DFT results

Sc4CON2 (space group P4/mmm) was studied in r²SCAN, where its volume equals 11.7 Å³/atom.